Computed values

compound	symmetry	case	theory	remark	result
bare Mo(110) surface	-	reaction HfCl4 → HfCl4* (between the inhibitors) at a full inhibitor layer of trimethoxy(propyl)silane (bound by Si(nPr)(OMe)3 → SiC5H13O2* + CH2O* + ½ H2; 2.0 per nm²), less one molecule per cell,, 1.54 nm² periodic slab, gas held at 10 Pa	transition-state theory on optB88-vdW//r2SCAN+rVV10	not checked against measurements; from a constrained structure, not a true saddle; the top may be a constrained point on the way into the layer; with estimated vibrations	log₁₀ of the net reaction rate per surface site (s⁻¹) at 150 °C, side reactions ignored -8.6; log₁₀ of the net reaction rate per surface site (s⁻¹) at 250 °C, side reactions ignored -4.4; log₁₀ of the net reaction rate per surface site (s⁻¹) at 350 °C, side reactions ignored -1.5
monoclinic (P21/c) Hf0.5Zr0.5O2 with Gd on 6.25% of the cation sites and compensating vacancies on 1.56% of the O sites	-	clamped to the polar phase's (001) plane at -3% biaxial strain, in its own lowest orientation, one quasi-random Hf15Zr15Gd2O63 cell	LDA	not checked against measurements	ε$_{r}$^S (static, mean) 17.3; static ε^S$_{33}$ in the film frame, long axis along the normal and twofold axis in the plane 15.1; mean high-frequency relative permittivity 5.12; lowest eigenvalue of the clamped static dielectric tensor 15.0; intermediate principal static κ at fixed strain 17.9; largest principal low-frequency dielectric constant, clamped (fixed strain) 19.1
methylated amorphous SiO$_{2}$ with 2.8 Si-CH$_{3}$/nm² and 1.4 OH/nm² (model of SiOCH)	-	butylamine adsorbed, 1.45 nm² surface unit cell	transition-state theory on HSE06-D3(BJ)//r2SCAN+rVV10	not checked against measurements; one patch of a glass that a learned potential made; the slab may have a lower form	activation energy for molecular desorption from the Arrhenius equation at 250 °C 1.03 eV; log10 of the rate constant for non-dissociative desorption in s⁻¹ at 150 °C 5.7; log10 of the rate constant for non-dissociative desorption in s⁻¹ at 250 °C 8.1; log10 of the rate constant for non-dissociative desorption in s⁻¹ at 350 °C 9.6; log10 of the rate constant for non-dissociative desorption in s⁻¹ at 450 °C 10.8
Ce-doped o-ZrO$_{2}$ (Pca2₁) at 12.5% of the cation sites, with the dopants layered in successive adjacent cation planes perpendicular to b	-	crossing pathway (O through the cation planes, via Pbcm), uniform ferroelectric switching in a Zr$_{28}$Ce$_{4}$O$_{64}$ supercell at zero stress	PBEsol	the same calculation in r2SCAN+rVV10 missed its lab check; real films switch at far lower fields	intrinsic coercive field for forward switching, from the steepest slope of the energy path 13.2 MV/cm; intrinsic coercive field from the maximum slope of the switching path, backward 13.3 MV/cm
bare W(110)	-	reaction Hf(MeCp)2Me(OMe) → Hf(MeCp)2(OMe)* + Me* (Hf(MeCp)2Me(OMe) = methoxo(methyl)bis(methylcyclopentadienyl)hafnium) at a full inhibitor layer of (dimethylamino)trimethylsilane (bound by SiMe3(NMe2) → SiC5H14N* + ½ H2; 2.0 per nm²), 1.48 nm² cell	r2SCAN+rVV10	an unconfirmed saddle; the inhibitors move aside, over an unknown barrier	reacting Hf-C distance at the transition state 3.08 Å; reacting C-W distance at the transition state 2.67 Å
gaseous MoBr2(CO)	-	name: dibromo(carbonyl)molybdenum	CCSD(T)//ωB97X-D3(BJ)	not checked against measurements	first vertical ionization energy 8.38 eV; adiabatic ionization energy 8.07 eV; vertical first electron affinity 2.29 eV; adiabatic electron affinity 2.64 eV; anion vertical detachment energy 2.90 eV
a-InGaZnO (In:Ga:Zn = 2:1:1)	-	O atom (neighbours Ga at 2.03 Å (which has 5 O), In at 2.03 Å (4 O), In at 2.14 Å (5 O), In at 2.39 Å (7 O); 2.75 Å from the defect) at an O vacancy (charge +2; the missing O was bonded to 3 In and 1 Zn; nearest metals In at 2.4 Å, Zn at 2.5 Å, In at 2.6 Å, In at 2.6 Å and In at 3.4 Å)	r2SCAN	such values missed their lab check; a learned potential made the glass	¹⁷O quadrupolar coupling constant C_Q 3.61 MHz; asymmetry parameter η of the electric field gradient tensor 0.34
Si	Fd$\bar{3}$m, cubic	ordered alloy formed by replacing 1 out of every 8 Si atoms with As, charge-neutral Si$_{7}$As cell with P$\bar{4}$3m symmetry, under [111] uniaxial tensile stress, remaining stresses zero	r2SCAN	on a coarse k-mesh that may miss the band edges	HOMO–LUMO gap at the maximum r2SCAN stress (zero if the dopant introduces carriers) 0.00 eV
a-In-Zn-O (cation ratio In:Zn = 1:1)	-	O atom (of those within 4 Å) whose 1s level changes most at an O vacancy holding one H (charge -1; with two electrons trapped on metals)	r2SCAN	such values missed their lab check; a learned potential made the glass; most sites may ionize in a larger cell; some sites aren't minima in HSE06; most sites are probably less stable than at charge +1	mean magnitude of the ¹⁷O quadrupolar coupling constant C_Q over 5 sites 3.00 MHz; lower end of the range of ¹⁷O C_Q magnitudes across 5 sites 2.53 MHz; largest absolute ¹⁷O NQCC (C_Q) of 5 oxygen sites 3.38 MHz; standard deviation (1σ) of the magnitude of the ¹⁷O quadrupolar coupling constant C_Q over 5 sites 0.37 MHz
Cu(100), with half a layer of Cl in fourfold hollows (c(2×2))	-	reaction Cl* + BuSH → SBu* + HCl (BuSH = butanethiol), 1.01 nm² periodic slab, gas held at 10 Pa	transition-state theory on rev-vdW-DF2//r2SCAN+rVV10	this method missed its lab check on sticking probabilities	log₁₀ of the net reaction rate per surface site (s⁻¹) at 150 °C, side reactions ignored -10.7; log₁₀ of the net reaction rate per surface site (s⁻¹) at 250 °C, side reactions ignored -8.9; log₁₀ of the net reaction rate per surface site (s⁻¹) at 350 °C, side reactions ignored -7.7; log₁₀ of the net reaction rate per surface site (s⁻¹) at 450 °C, side reactions ignored -6.7
monoclinic HfO$_{2}$	-	Co at the Hf position (CoHf), charge -2, spin 3/2, about C1 symmetry, nucleus: O with 2 Hf at 1.97 to 2.06 Å and 1 Co at 2.06 Å, 2.06 Å from the atom with the most spin	DD-PBE0 on HSE06 geometries	-	isotropic ¹⁷O hyperfine constant A$_{iso}$ -13.1 MHz; anisotropic part b of the ¹⁷O hyperfine interaction (A∥ = a$_{iso}$ + 2b) -2.47 MHz; C$_{Q}$(¹⁷O) 0.58 MHz; spin-up minus spin-down electron count in the atom's Voronoi cell 0.043 electrons
a-InGaZnO$_{4}$ (cooling rate 3 K/ps)	-	O atom (bonded to 3 In; 3.12 Å from the defect) at interstitial H (charge -1; as a hydroxyl; nearest metals Ga at 2.4 Å, Ga at 2.4 Å, In at 2.6 Å, In at 2.7 Å and In at 2.9 Å)	r2SCAN	not checked against measurements; a learned potential made the glass; metals trap two of the electrons, and in HSE06 such forms are almost never as stable as charge +1; without the cell's charged background, about 0.2 eV higher per unit of positive charge; with the core hole its sign may differ	O 1s binding energy shift without final-state effects, relative to the O average in the defect-free film -0.68 eV; initial-state O 1s core-level binding energy shift relative to the same atom in the defect-free structure 0.04 eV